Relaxed structures from a DFT study of these cases:
- bulk polar (Pca21) ZrO2; stress-free
- bulk hcp Ru; stress-free
- a shorted capacitor of polar (Pca21) ZrO2 (111) between Ru(0001) electrodes; 6 cation planes thick, hcp Ru strained to fit the film, abrupt single-domain model

They can include metastable forms, forms that only their symmetry keeps from distorting, and reference structures, such as a clean host or a free molecule. Many lattices were held, and may come from another functional. Learned potentials proposed many of the starting structures, and made any amorphous part.

A periodic stack of film and electrode (47 O, 42 Ru and 24 Zr atoms), relaxed in r2SCAN+rVV10 with its third lattice vector free:
113
Lattice="-3.5037 6.2559 0 -7.3049 0 0 1.7112 1.5036 30.8485" pbc="T T T"
Zr -8.979 3.204 0.137
O -3.542 1.96 0.497
O -6.931 2.919 0.941
O -9.053 5.406 0.966
O -0.657 0.379 1.7
O -4.597 3.754 1.921
O -6.838 6.22 2.121
O -1.846 3.192 2.255
Zr -3.558 2.043 2.771
Zr -7.302 2.075 2.844
O -5.508 1.145 2.88
Zr -8.67 5.252 3.03
Zr -5.16 5.329 3.099
O -6.947 4.03 3.567
O -1.674 1.222 3.846
O -3.197 5.085 3.881
O -4.127 2.582 4.642
O -8.062 5.885 4.948
O -5.336 5.355 5.234
O -1.673 3.312 5.664
Zr -7.025 4.165 5.797
Zr -3.503 4.258 5.845
Zr -1.42 1.194 5.944
Zr -5.17 1.253 6.035
O -3.154 6.341 6.372
O -5.247 3.352 6.763
O -3.231 1.06 6.862
O -7.643 4.721 7.647
O -0.797 1.803 7.901
O -3.059 4.305 7.988
O -5.37 1.252 8.183
O -5.221 5.49 8.587
Zr -3.262 6.342 8.715
Zr -7.04 6.403 8.828
Zr -4.919 3.352 8.883
Zr -1.387 3.421 9.006
O -3.189 2.171 9.411
O -6.716 3.185 9.814
O -8.772 5.518 9.765
O -0.356 0.613 10.569
O -4.263 3.997 10.782
O -6.564 6.385 10.97
O -1.549 3.404 11.152
O -5.216 1.349 11.585
Zr -3.255 2.206 11.63
Zr -7.036 2.265 11.767
Zr -8.394 5.458 11.871
Zr -4.872 5.526 11.998
O -6.629 4.278 12.408
O -1.497 1.391 12.705
O -2.903 5.425 12.798
O -3.955 2.914 13.362
O -7.668 6.13 13.774
O -6.622 2.232 13.913
O -5.031 5.582 14.198
O -1.358 3.61 14.385
Zr -6.763 4.342 14.651
Zr -3.233 4.337 14.736
Zr -4.905 1.416 14.833
Zr -1.06 1.361 14.795
O -2.767 6.418 15.417
O -2.958 1.793 15.46
O -5.037 3.456 15.533
Ru -3.078 1.488 17.496
Ru -0.54 2.425 17.539
Ru -5.207 3.329 17.548
Ru -7.288 5.042 17.515
Ru -9.407 6.752 17.452
Ru -2.517 4.167 17.597
Ru -4.622 5.954 17.566
Ru -4.726 1.757 19.516
Ru -2.078 2.652 19.59
Ru -6.777 3.58 19.587
Ru -4.12 4.453 19.591
Ru -1.494 5.356 19.594
Ru -6.183 6.235 19.562
Ru -3.544 7.145 19.568
Ru -3.175 1.475 21.657
Ru -0.518 2.373 21.67
Ru -5.201 3.253 21.658
Ru -2.564 4.161 21.675
Ru -7.245 5.065 21.674
Ru -4.619 5.957 21.667
Ru -9.284 6.856 21.656
Ru -4.722 1.756 23.799
Ru -2.071 2.657 23.787
Ru -6.776 3.554 23.798
Ru -4.136 4.441 23.776
Ru -1.496 5.352 23.807
Ru -6.183 6.224 23.797
Ru -3.528 7.134 23.811
Ru -3.138 1.484 25.87
Ru -0.533 2.352 25.926
Ru -5.212 3.265 25.869
Ru -2.574 4.157 25.865
Ru -7.268 5.03 25.922
Ru -4.591 5.932 25.889
Ru -1.987 6.84 25.955
Ru -4.609 1.863 27.909
Ru -2.078 2.638 27.892
Ru -6.752 3.485 27.93
Ru -4.103 4.448 27.857
Ru -6.153 6.202 27.864
Ru -1.554 5.324 27.975
Ru -3.628 7.086 28.015
O -6.174 5.983 29.829
O -3.928 2.522 30.008
O 0.645 3.096 29.968
O -1.598 5.665 30.085
O -3.787 6.823 30.379
Zr -3.484 4.651 30.711
Zr -1.818 7.676 30.705
Zr -5.65 7.699 30.809
